Calculated properties

Q: What does BLYP give for monoclinic Ni$_{2}$CoIrSi$_{4}$ (#6) (at the lattice parameters of IrPtNi$_{2}$Si$_{4}$)?
A: The density of states within about 0.2 eV of the Fermi energy is 0.391 states/eV per atom.

Task: estimate the DFT-PBEsol result for tetragonal SnTiBa$_{2}$O$_{6}$ (#123) (+2% uniaxial strain parallel to [001]).
Answer: volume 13.4 Å³ per atom